{"compound": "orthorhombic LiPb2SbS4", "space_group": "Imma", "method": "r²SCAN", "mean atomic volume [Å³ per atom]": 23.4}
{"compound": "tetragonal SrNbNiAs2", "space_group": "I-4m2", "method": "r²SCAN", "mean interband ε″ (800–2500 nm)": 10}